According to LDA, Al6As4SbP (space group C222) (remark: doubtful) has an effective mass of electrons of 0.25 m0.

According to r2SCAN, Al4PAs2Sb (space group No. 111) has an effective mass of electrons of 0.22 m0.

At the r2SCAN level, HfGeSn2O8 (space group I-4m2) shows an effective mass of electrons of 0.21 m0.

According to r2SCAN, Pb2SbAs3O12 (space group No. 149) has an effective mass of electrons of 0.40 m0.

According to revPBE, InAl4Sb5 (space group No. 160) has an effective mass of electrons of 0.07 m0.

According to LDA, K2Li8TaNbO10 (space group No. 1) (remark: doubtful) has an effective mass of electrons of 4.67 m0.

At the r²SCAN+D4 level, an atomically thin sheet of BiTeI (space group No. 186) (4L) shows an effective mass of electrons of 0.31 m0.

According to LDA, an atomically thin sheet of SnGeSSe (space group No. 26) (3L) has an effective mass of electrons of 0.47 m0.

According to LAK, Bi2Sb2SeSTe4 (space group No. 8) has an effective mass of electrons of 0.15 m0.

According to mBJ, BiSbSeSTe (space group Cm) has an effective mass of electrons of 0.19 m0.

According to PW91, GaAlS3 (space group No. 12) has an effective mass of electrons of 0.61 m0.

According to vdW-DF-cx, In2GaAlO6 (space group No. 146) has an effective mass of electrons of 0.23 m0.

According to PBE+D3(BJ), InAlO3 (space group No. 8) has an effective mass of electrons of 0.27 m0.

According to PBE+D3(BJ), In4Si3GeO14 (space group No. 166) has an effective mass of electrons of 0.24 m0.

According to PBEsol, YLuO3 (space group No. 156) has an effective mass of electrons of 0.64 m0.

According to r²SCAN+D3(BJ), an atomically thin sheet of SnSSe (space group No. 12) (3L) (remark: doubtful) has an effective mass of electrons of 0.35 m0.

At the r2SCAN level, MgZn2Al2Si3N8 (space group No. 6) shows an effective mass of electrons of 0.36 m0.

At the PBE+D3(BJ) level, an atomically thin sheet of InGaSeTe (space group No. 160) (1 layer thick) shows an effective mass of electrons of 0.15 m0.

At the r²SCAN+D3(BJ)-ATM level, InGa3AlBP6 (space group No. 1) shows an effective mass of electrons of 0.37 m0.

According to PW91, Al2BP3 (space group No. 6) (remark: doubtful) has an effective mass of electrons of 0.42 m0.

According to r²SCAN+D3(BJ), an atomically thin sheet of 1T-HfS2 (space group No. 164) (1 layer thick) has an effective mass of electrons of 0.45 m0.

According to LDA+U, Li4Ti2SiGeO10 (space group No. 115) has an effective mass of electrons of 1.76 m0.

At the optB88-vdW level, Ga5SbP3As (space group No. 1) shows an effective mass of electrons of 0.04 m0.

According to LDA, MgZnAl4O8 (space group No. 216) has an effective mass of electrons of 0.38 m0.

According to r2SCAN, a sheet of Pt2Pd2Se4Te3S has an effective mass of electrons of 0.85 m0.

At the r²SCAN+rVV10 level, GaAl3B2As6 (space group Cm) shows an effective mass of electrons of 0.24 m0.

According to LDA, an atomically thin sheet of beta-GaSe (space group No. 194) (3L) has an effective mass of electrons of 0.12 m0.

According to PBE+D3(BJ), a sheet of Sb2SeTe2 (space group R3m) (2 layers) has an effective mass of electrons of 0.10 m0.

According to rev-vdW-DF2, an atomically thin sheet of BN (space group No. 187) (3L) has an effective mass of electrons of 0.52 m0.

According to PBE+D3(BJ), In2GaSe2S (space group Cm) has an effective mass of electrons of 0.11 m0.

At the LDA level, HfSnCl8 (space group No. 3) (remark: doubtful) shows an effective mass of electrons of 3.59 m0.

At the r²SCAN+rVV10 level, H4MgCdO4 (space group C2/m) shows an effective mass of electrons of 0.38 m0.